Calculated properties

* Ag2Zn2Fe(PO4)3 [Cc]: r²SCAN+U highest magnetic moment on any atom 3.98 Bohr magnetons, magnetization 0.00 T, energy by which FM order is favored over the best competing order -10 meV per magnetic atom
* monoclinic Cr5O12 [P2_1/c, monoclinic]: r²SCAN+U highest magnetic moment on any atom 2.27 Bohr magnetons, magnetization 0.00 T, energy by which FM order is favored over the best competing order -18 meV per magnetic atom
* rhombohedral GdFeNiCu [R3m, rhombohedral]: r2SCAN (remark: the magnetic order is undecided) highest magnetic moment on any atom 7.34 Bohr magnetons, magnetization 0.86 T, Fermi-level spin polarization magnitude 47 %, energy by which FM order is favored over the best competing order -55 meV per magnetic atom
* monoclinic VB2O4 [C2/c, monoclinic]: r2SCAN highest magnetic moment on any atom 2.06 Bohr magnetons, magnetization 0.00 T, energy by which FM order is favored over the best competing order -334 meV per magnetic atom
* trigonal V4C7S8 [P-3, trigonal]: r2SCAN (remark: the magnetic order is undecided) highest magnetic moment on any atom 1.08 Bohr magnetons, magnetization 0.16 T, Fermi-level spin polarization magnitude 76 %, energy by which FM order is favored over the best competing order 0.0 meV per magnetic atom
* monoclinic titanium(III) oxide (Ti2O3) [P2_1/c, monoclinic]: r²SCAN+U highest magnetic moment on any atom 0.65 Bohr magnetons, magnetization 0.00 T, energy by which FM order is favored over the best competing order -10.9 meV per magnetic atom
* tetragonal V3MoN4 [P-4m2, tetragonal]: r2SCAN highest magnetic moment on any atom 1.24 Bohr magnetons, magnetization 0.00 T, Fermi-level spin polarization magnitude 0.00 %
* triclinic Cs4KBaNi6O12 [P-1, triclinic]: r²SCAN+U highest magnetic moment on any atom 1.62 Bohr magnetons, magnetization 0.00 T, energy by which FM order is favored over the best competing order -18 meV per magnetic atom
* Cs4BaP [P4/nmm]: r2SCAN (remark: the magnetic order is undecided) highest magnetic moment on any atom 0.04 Bohr magnetons, magnetization 0.01 T, Fermi-level spin polarization magnitude 11 %
* orthorhombic CrHf2Ge2TaN8 [P222_1, orthorhombic]: PBEsol highest magnetic moment on any atom 1.91 Bohr magnetons, magnetization 0.00 T, Fermi-level spin polarization magnitude 0.00 %, energy by which FM order is favored over the best competing order -13 meV per magnetic atom
* K2Cu3(SeO3)4 [P-1]: r2SCAN (remark: the magnetic order is undecided) highest magnetic moment on any atom 0.67 Bohr magnetons, magnetization 0.03 T, energy by which FM order is favored over the best competing order -8 meV per magnetic atom
* tetragonal rubidium superoxide (RbO2) [I4/mmm, tetragonal]: r²SCAN+rVV10 highest magnetic moment on any atom 0.31 Bohr magnetons, magnetization 0.00 T, Fermi-level spin polarization magnitude 0.00 %, energy by which FM order is favored over the best competing order -6 meV per magnetic atom
* rhombohedral niobium monoselenide (NbSe) [R-3m, rhombohedral]: r2SCAN (remark: the magnetic order is undecided) highest magnetic moment on any atom 1.70 Bohr magnetons, magnetization 0.00 T
* orthorhombic Ba2U2O7 [Imma, orthorhombic]: r²SCAN+U (remark: the magnetic order is undecided) highest magnetic moment on any atom 0.90 Bohr magnetons, magnetization 0.00 T, energy by which FM order is favored over the best competing order -3 meV per magnetic atom
* rhombohedral TaSi2P4 [R3m, rhombohedral]: r²SCAN+rVV10 (remark: the magnetic order is undecided) highest magnetic moment on any atom 0.18 Bohr magnetons, magnetization 0.00 T, Fermi-level spin polarization magnitude 0.00 %, energy by which FM order is favored over the best competing order -4 meV per magnetic atom
* trigonal CeHfSbO6 [P-31c, trigonal]: HSE06 (remark: the magnetic order is undecided) highest magnetic moment on any atom 0.95 Bohr magnetons, magnetization 0.09 T, energy by which FM order is favored over the best competing order 0.0 meV per magnetic atom